formula	space group	case	theory	mean density of states in a window of roughly ±0.2 eV centred on EF [states/eV per atom]
LiAuCu	Imma, no. 74	-	DFT-PBEsol	0.300
CuI2	-	sheet	DFT-PBEsol	1.294